First-principles data

crystal & system & functional & remark & result \\
\hline
gas-phase reaction B(NMe2)2(OiPr) → B(NMe2)(OiPr) + NMe2 & - & a collision-limit estimate on PBE0-D3(BJ) & not checked against measurements & log10 of an upper bound on the high-pressure rate constant in s⁻¹ (200 °C) -26.7; log10 of an upper bound on the high-pressure rate constant in s⁻¹ (300 °C) -18.4; log10 of an upper bound on the high-pressure rate constant in s⁻¹ (400 °C) -12.6 \\
V_O defect in amorphous In-Ga-Zn oxide, In/Ga/Zn = 2/3/1 & simulation cell of 174 atoms, sample ID 7 & HSE06 & a learned potential made the glass; not checked against measurements; a lower path may be missing & long-range migration barrier from the deepest site (charge +2) 1.70 eV \\
reduced-density amorphous InGaZnO$_4$ (ρ = 5.24 g cm⁻³) & O atom (bonded to 1 In and 2 Ga; 3.80 Å from the defect) at interstitial H (charge -1; as a hydroxyl; nearest metals Ga at 2.5 Å, Ga at 2.7 Å, In at 2.7 Å, Ga at 3.3 Å and Zn at 3.3 Å) & LAK on r²SCAN geometries & such values missed their lab check; a learned potential made the glass; metals trap two of the electrons, and in HSE06 such forms are almost never as stable as charge +1; includes a lasting rearrangement of the glass & quadrupole coupling C_Q of ¹⁷O 4.00 MHz \\
a-HfO$_2$ functionalized with OH at 6.7 groups/nm² & Hf atom (in Cl3Hf; bonded to 3 Cl, and to 2 O of the surface) of the adsorbed product of the step O-H* + HfCl4 → O-HfCl3* + HCl, adsorbed at a surface density of 0.84 × 10¹⁴ per cm² & PBEsol ΔSCF on r²SCAN+rVV10 geometries & its lab check passed, but had no case like this; one small patch, and a learned potential made the glass; the product may have lower forms; less sure for a transition metal in a compound & core-level Hf 4f7/2 binding-energy shift (relative to the substrate's own line) 0.64 eV \\
product complex of the gas-phase silylation Ti(N(CH3)2)2Cl2 + SiH4 → Ti(N(CH3)2)(SiH3)Cl2 + HN(CH3)2 & S = 0 & ωB97M-V//ωB97X-D3(BJ) & not checked against measurements & enthalpy at 298 K relative to the separated reactants 30.5 kJ/mol \\
bare C54-TiSi$_2$(001) slab & reaction [C4H7O]* + Ru(tmm)(CO)3 → [C4H7O]Ru(tmm)(CO)2* + CO (Ru(tmm)(CO)3 = tricarbonyl(trimethylenemethane)ruthenium) at a full inhibitor layer of butanal (bound by butanal → C4H7O* + H*; 3.8 per nm²), 1.57 nm² supercell, gas pressure 10 Pa & transition-state theory on rev-vdW-DF2//r²SCAN+rVV10 & not checked against measurements; from a constrained structure, not a true saddle; the constraint may raise the top; the slab has a lower form; with estimated vibrations & Arrhenius activation energy of the reaction from the adsorbed state (250 °C) 2.40 eV; log10 of the rate constant of the reaction from the adsorbed state in s⁻¹ (250 °C) -11.7; log10 of the reverse rate constant in s⁻¹ (250 °C) -3.1; log10 of the reaction probability per collision (250 °C) -24.8 \\
polar orthorhombic (Pca21) ZrO2 with Sr on 3.12% of the cation sites and W on 3.12% of the cation sites & stress-free, one quasi-random Zr30SrWO64 cell, single domain, axis 1 the long one and 3 along the polarization as counted from fluorite & HSE06 & not checked against measurements & elastic constant C44 84 GPa; elastic constant C55 68 GPa; elastic constant C66 111 GPa \\
Al$_2$O$_3$ glass & one N2 molecule, diffusion bottleneck in one simulation cell, ring of 5 Al + 5 O, center 1.66 Å from the nearest unperturbed host atom, closest contact d(N–Al) = 2.02 Å & transition-state theory on r²SCAN+rVV10 & not checked against measurements; a learned potential made the glass; bonds of the glass change; for the intact gas, which may also react with the glass; the gas is partly an ion, which semilocal DFT favours; a lower path may be missing; uncertain by an order of magnitude or more; a real film may be far more permeable & log10 of the permeability in mol/(m s Pa) (that cell's, dilute gas, 25 °C) -102.5; log10 of the permeability in mol/(m s Pa) (that cell's, dilute gas, 200 °C) -70.6; log10 of the permeability in mol/(m s Pa) (that cell's, dilute gas, 400 °C) -54.4 \\